Calculated properties

Crystal & Space group & System & Functional & Remark & Maximum zone-center phonon frequency (no LO-TO splitting) [cm⁻¹] \\
\hline
LaHS$_2$ & P2$_1$/m & uniaxial [100] strain of -1% & DFT-r2SCAN & without LO-TO splitting & 2678 \\
Hf$_3$Ir$_2$Cu & P4/mmm & - & SevenNet-l3i5 (machine-learned potential) & doubtful: it relaxed to a cell whose proportions differ from the given one's by over 8%; without LO-TO splitting & 138 \\
CdHgZn$_3$S$_5$ & Imm2 & - & DFT-r2SCAN & without LO-TO splitting & 319 \\
IrClBr3 & Cc & - & r²SCAN+D3(BJ) & without LO-TO splitting & 343 \\
hafnium titanate (HfTiO$_4$) & I4$_1$md & uniaxial [001] strain of +2.4% & DFT-r2SCAN & without LO-TO splitting & 811 \\
CsCu3S2 & C2/m & - & PET-OMat-S (machine-learned potential) & without LO-TO splitting & 312 \\
CrPdNi$_4$ & F$\bar{4}$3m & - & PET-OMat-S (machine-learned potential) & not the ground state; without LO-TO splitting & 426 \\
Sr$_6$ZrO$_8$ & Fm$\bar{3}$m & - & PET-OMat-S+D3(BJ) (machine-learned potential) & without LO-TO splitting & 551 \\
AlGa$_3$S$_2$Se$_4$ & Cm & - & DFT-r2SCAN & without LO-TO splitting & 476 \\
Mg$_2$HfZn$_3$ & P4/mmm & - & PET-MAD-S 1.6 (machine-learned potential) & without LO-TO splitting & 243 \\
Ti3AuN & Pm-3m, #221 & under biaxial strain of +2% in the (001) plane & HISS & doubtful: the cells may be in different spin or electronic states, so their differences needn't come from the stated change; without LO-TO splitting & 710 \\
PtNiCuAl3 & Amm2 & - & MACE-MPA-0 (machine-learned potential) & without LO-TO splitting & 336 \\
Ca$_2$La$_4$Pd$_3$Pt$_3$ & I4/mmm & - & DFT-PBEsol & without LO-TO splitting & 204 \\
LaLu$_3$N$_2$Se$_2$F$_2$ & Cm & - & DFT-PBEsol & without LO-TO splitting & 590 \\
Ga$_2$Al$_3$P$_2$Sb$_3$ & R3m & at 6 gigapascals & DFT-PBEsol & without LO-TO splitting & 411 \\
CdIrZn$_2$ & I$\bar{4}$m2 & - & PET-OMat-S (machine-learned potential) & without LO-TO splitting & 195 \\